Computed values

DFT (r2SCAN) predicts that CuPZr4 (P4/mcc) (r2SCAN-relaxed structure) has a vF (Fermi-surface average) of 3.32 ×10⁵ m/s.

hybrid DFT (HSE06) predicts that CuMg4Y (Cmmm) (crystal structure from r2SCAN, cell edges c, a, b in order of increasing length) has a vF (Fermi-surface average) of 5.99 ×10⁵ m/s.

LAK predicts that Au2InLu (Fm-3m) (r2SCAN-relaxed structure) has a vF (Fermi-surface average) of 10.4 ×10⁵ m/s.

hybrid DFT (HSE06) gives B2CIr2La (I4/mmm) (r2SCAN-relaxed structure) a vF (Fermi-surface average) of 6.82 ×10⁵ m/s.

hybrid DFT (HSE06) predicts that Ga3LaPd2 (P6/mmm) (r2SCAN-relaxed structure) has a vF (Fermi-surface average) of 9.16 ×10⁵ m/s.

DFT (r2SCAN) gives Mo5Ge3 (I4/mcm) (r2SCAN structure) a vF (Fermi-surface average) of 3.46 ×10⁵ m/s.

LAK predicts that LaPd2In (P63/mmc) (r2SCAN structure) has a vF (Fermi-surface average) of 6.52 ×10⁵ m/s.

LAK gives Mg2Rh (I4/mmm) (r2SCAN-relaxed structure) a vF (Fermi-surface average) of 8.43 ×10⁵ m/s.

hybrid DFT (HSE06) predicts that B4Mg2Ru5 (Pbam) (crystal structure from r2SCAN, cell edges c, a, b in order of increasing length) has a vF (Fermi-surface average) of 5.10 ×10⁵ m/s.

LAK predicts that P2Pd15 (R-3) (r2SCAN-relaxed structure) has a vF (Fermi-surface average) of 4.50 ×10⁵ m/s.

DFT-PBEsol predicts that CuHf2Sb3 (P-4m2) (r2SCAN-relaxed structure) has a vF (Fermi-surface average) of 5.25 ×10⁵ m/s.

DFT (r2SCAN) predicts that AlY2 (Pnma) (at the r2SCAN equilibrium geometry, lattice constants ordered b < a < c) has a vF (Fermi-surface average) of 2.82 ×10⁵ m/s.

LAK gives K (Fm-3m) (r2SCAN structure) a vF (Fermi-surface average) of 8.68 ×10⁵ m/s.

LAK predicts that Au7Ge2K4 (R-3m) (r2SCAN-relaxed structure) has a vF (Fermi-surface average) of 5.64 ×10⁵ m/s.

DFT (r2SCAN) gives La6Pd13Zn4 (Im-3m) (r2SCAN-relaxed structure) a vF (Fermi-surface average) of 3.88 ×10⁵ m/s.

hybrid DFT (HSE06) gives La4Rh3 (I-43d) (r2SCAN structure) a vF (Fermi-surface average) of 3.45 ×10⁵ m/s.

DFT (r2SCAN) gives LaZn4 (Cmcm) (crystal structure from r2SCAN, cell edges c, a, b in order of increasing length) a vF (Fermi-surface average) of 5.25 ×10⁵ m/s.

LAK predicts that hafnium silicon selenide (P4/nmm) (r2SCAN-relaxed structure) has a vF (Fermi-surface average) of 8.30 ×10⁵ m/s.

LAK predicts that Pd4Sc5Si6 (Immm) (r²SCAN geometry, a < b < c setting) has a vF (Fermi-surface average) of 3.77 ×10⁵ m/s.

r2SCAN+SOC predicts that CoNb4P (P4/mcc) (r2SCAN-relaxed structure) has a vF (Fermi-surface average) of 2.26 ×10⁵ m/s.

LAK predicts that NiAsSe (P213) (r2SCAN structure) has a vF (Fermi-surface average) of 4.02 ×10⁵ m/s.

hybrid DFT (HSE06) predicts that Ca3Ni7B2 (R-3m) (r2SCAN structure) has a vF (Fermi-surface average) of 4.89 ×10⁵ m/s.

hybrid DFT (HSE06) predicts that B2 LuZn (r2SCAN-relaxed structure) has a vF (Fermi-surface average) of 7.18 ×10⁵ m/s.

DFT-PBEsol gives CuLi2Sn (F-43m) (r2SCAN-relaxed structure) a vF (Fermi-surface average) of 10.2 ×10⁵ m/s.